Calculated properties

- TiZn4 (R-3m): r2SCAN bulk elastic modulus 100 GPa
- TlMn2InTe4 (Ima2): r²SCAN+rVV10 volume 35.6 Å^3/atom
- Na4AuBi(213) surface (I41/amd): r2SCAN γ_surf 0.27 J/m2
- InTiNb2O6 (P63/mcm): r2SCAN calculated band gap Eg 0.00 eV
- CoNi4Be8 (P2/m): r2SCAN magnetic moment per atom 0.00 μ_B/atom
- LiMgAgSi (F-43m): r²SCAN+rVV10 G 30 GPa, E 78 GPa
- Na2AgCu3O6 (C2/m): r²SCAN+U volume 11.6 Å^3/atom
- Ni2FeF6 (P21/c): r²SCAN+U calculated band gap Eg 2.93 eV